DFT results

Formula; Space group; Case; Theory; Remark; Result
monoclinic VNbO₄; No. 8; neutral vanadium antisite on the niobium site (site 2 of 2), 36-atom supercell; HISS; -; "net spin moment of the cell 12 μB; largest spin moment on one atom 1.555 μB"
tetragonal CuAlSe₂ (copper aluminum diselenide); No. 84; Cd_Cu center, 1 out of 8; r2SCAN; -; "net spin moment of the cell 1 μB; largest spin moment on one atom 0.271 μB"
triclinic Mg₅CrSi₆O₁₈; No. 2; middle impurity pair; r2SCAN; -; "net spin moment of the cell 8 μB; largest spin moment on one atom 3.299 μB"
zinc silicate-V; No. 74; Cu_Si center, 1 out of 4; r2SCAN; -; "net spin moment of the cell 3 μB; largest spin moment on one atom 0.936 μB"
LiNbO2; P63/mmc; Ce substituting for Nb, 1 in 8; PBEsol; doubtful; "net spin moment of the cell 0.814 μB; largest spin moment on one atom 0.136 μB"
trigonal W₂Mo₂STe₇; No. 156; Sn_W center (next to 6 Te), 1 out of 6; LDA; doubtful: the moment doesn't fit the electron count, so bands are partly filled on this k-mesh; "net spin moment of the cell 0.636 μB; largest spin moment on one atom 0.161 μB"
tetragonal KLaFe₂O₆; No. 123; V_O (q = 0) center (site 2 of 3), 40-atom supercell; HISS; -; "net spin moment of the cell 34 μB; largest spin moment on one atom 3.954 μB"
trigonal Mg₃MnN₃; No. 143; Mg_Mn (q = 0) center, 42-atom supercell; r2SCAN; doubtful: the moment doesn't fit the electron count, so bands are partly filled on this k-mesh; "net spin moment of the cell 2.334 μB; largest spin moment on one atom 2.002 μB"
monoclinic MgV₂O₆ (magnesium metavanadate); No. 12; Ti_V center, 1 out of 12; PBEsol; -; "net spin moment of the cell 1 μB; largest spin moment on one atom 0.395 μB"
rhombohedral Mg₂PbMnO₆; No. 146; Li_Mg center (site 1 of 2), 1 out of 8; MS-PBEl; -; "net spin moment of the cell 11 μB; largest spin moment on one atom 2.759 μB"
trigonal CdZn₃Se₂Te₂; No. 156; Sb_Te center (next to 3 Cd and 1 Zn), Sb doping level: 12.5%; r2SCAN+D3(BJ)-ATM; doubtful: the moment doesn't fit the electron count, so bands are partly filled on this k-mesh; "net spin moment of the cell 0.556 μB; largest spin moment on one atom 0.144 μB"
trigonal ordered Mg₀.₂₅Zn₀.₇₅S; No. 156; Cl_S center (site 7 of 8), 1 out of 24; r2SCAN+D3(BJ); doubtful; "net spin moment of the cell 0.000 μB; largest spin moment on one atom 0.000 μB"
monoclinic Cd₃Ga₂GeO₈; No. 8; V_Cd (q = 0) center (site 2 of 3), 28-atom supercell; r2SCAN+D3(BJ)-ATM; -; "net spin moment of the cell 2 μB; largest spin moment on one atom 0.662 μB"
monoclinic yttria; -; Ge_O center (site 3 of 5), 1 out of 27; Hartree-Fock; -; "net spin moment of the cell 2 μB; largest spin moment on one atom 0.879 μB"
cubic Rb₃CrH₆; No. 225; Cs_Rb center (12-fold site), 1 out of 12; MS0; -; "net spin moment of the cell 12 μB; largest spin moment on one atom 2.892 μB"
rhombohedral V₂CrGaO₆; No. 146; neutral vanadium antisite on the chromium site, 40-atom supercell; r2SCAN; -; "net spin moment of the cell 5 μB; largest spin moment on one atom 2.437 μB"
monoclinic InGaAl₃N₅; No. 8; V_Al (q = 0) center (site 2 of 3), 30-atom supercell; PBEsol; -; "net spin moment of the cell 3 μB; largest spin moment on one atom 0.502 μB"
monoclinic Mg₃Cd₃S₅Te; No. 8; V_Mg (q = 0) center (next to 4 S), 36-atom supercell; LDA; doubtful: the moment doesn't fit the electron count, so bands are partly filled on this k-mesh; "net spin moment of the cell 0.923 μB; largest spin moment on one atom 0.174 μB"
Zn4SSe2Te; Amm2; neutral Te-on-Zn antisite (next to 2 S and 2 Se), 32-atom cell; r2SCAN+D4; -; "net spin moment of the cell 2 μB; largest spin moment on one atom 0.674 μB"
rhombohedral Ta₂RuNiSi₂; No. 160; V_Ta (q = 0) center (next to 1 Ni and 3 Ru), 24-atom supercell; LDA; doubtful; "net spin moment of the cell 0.393 μB; largest spin moment on one atom 0.075 μB"
monoclinic Na₂TeO₃ (sodium tellurite); No. 14; N_O center (site 3 of 3), 1 out of 24; PBEsol; -; "net spin moment of the cell 1 μB; largest spin moment on one atom 0.444 μB"
monoclinic RaMn₂O₃; No. 12; Fe_Mn center, 1 out of 12; r2SCAN; -; "net spin moment of the cell 1 μB; largest spin moment on one atom 4.148 μB"
Ag2BiO3; Pnn2; Br substituting for O (site 1 of 3), 1 in 12; r2SCAN; -; "net spin moment of the cell 1 μB; largest spin moment on one atom 0.169 μB"
tetragonal MgV₂O₄; No. 141; Al_V center, 1 out of 8; HISS; -; "net spin moment of the cell 2 μB; largest spin moment on one atom 1.659 μB"
orthorhombic CaSeO₄ (calcium selenate); No. 64; N_O center (site 1 of 3), 1 out of 16; r2SCAN+rVV10; -; "net spin moment of the cell 1 μB; largest spin moment on one atom 0.626 μB"
orthorhombic NaAuO₂ (sodium aurate); No. 63; Co_Au center, 1 out of 8; r2SCAN; -; "net spin moment of the cell 2 μB; largest spin moment on one atom 1.618 μB"
cubic RhCoZnSn; No. 216; Mn_Co center, Mn doping level: 25%; r2SCAN; doubtful; net spin moment of the cell 7.325 μB
rhombohedral BaFe₂P₂O₈; No. 148; Sn_P center, Sn doping level: 12.5%; PBEsol; -; "net spin moment of the cell 33 μB; largest spin moment on one atom 3.535 μB"
trilayer nickelate La438; -; -; PBEsol; -; "net spin moment of the cell 1.976 μB; largest spin moment on one atom 0.346 μB"
wolframite-type magnesium molybdate; -; Si_Mg center, Si doping level: 12.5%; r2SCAN; -; "net spin moment of the cell 2 μB; largest spin moment on one atom 0.426 μB"
trigonal Ba₃Mg₂Cu₂Sb₄; No. 164; V_Ba (q = 0) center (9-fold site), 44-atom supercell; B3LYP; doubtful: the run may have ended in a false, metastable or unconverged electronic or spin state; "net spin moment of the cell 0.000 μB; largest spin moment on one atom 0.042 μB"
K2IrF6; P-3m1; neutral F interstitial, 27-atom cell; r2SCAN; -; "net spin moment of the cell 2 μB; largest spin moment on one atom 0.592 μB"